Simulation summary

[rev-vdW-DF2] Mo(CO)6 (g) + 6 N2O (g) = Mo (s) + 6 CO2 (g) + 6 N2 (g) (remark: this method missed its lab check, putting depositions too far uphill): electronic reaction energy = -15.75 eV, reaction free energy with each gas at 1 bar (200 °C) = -18.99 eV, reaction free energy with each gas at 1 bar (300 °C) = -19.62 eV, reaction free energy with each gas at 1 bar (400 °C) = -20.26 eV
[RPBE//rev-vdW-DF2] reaction Ru(C2H5)Cp(CO)2(g) + 5/2 N2H4(g) → Ru(s) + C2H4(g) + 5 HCN(g) + 2 CO(g) + 11/2 H2(g) (remark: this method missed its lab check, putting depositions too far uphill): electronic reaction energy = 6.73 eV, reaction free energy with each gas at 1 bar (200 °C) = -1.77 eV, reaction free energy with each gas at 1 bar (300 °C) = -3.19 eV, reaction free energy with each gas at 1 bar (400 °C) = -4.61 eV
[optB88-vdW//rev-vdW-DF2] the reaction Ir(C2H4)2(acac)(g) + 23/2 N2O(g) → Ir(s) + 2 C2H4(g) + 5 CO2(g) + 23/2 N2(g) + 7/2 H2O(g), acac: acetylacetonate (remark: this method missed its lab check, putting depositions too far uphill): electronic reaction energy = -27.85 eV, reaction free energy with each gas at 1 bar (200 °C) = -35.32 eV, reaction free energy with each gas at 1 bar (300 °C) = -36.74 eV, reaction free energy with each gas at 1 bar (400 °C) = -38.17 eV
[rev-vdW-DF2] reaction 1/2 [RhCl(CO)2]2(g) + 1/2 H2O(g) → Rh(s) + 1/2 CO2(g) + 3/2 CO(g) + HCl(g) (remark: this method missed its lab check, putting depositions too far uphill): electronic reaction energy = 1.21 eV, reaction free energy with each gas at 1 bar (200 °C) = -0.22 eV, reaction free energy with each gas at 1 bar (300 °C) = -0.48 eV, reaction free energy with each gas at 1 bar (400 °C) = -0.74 eV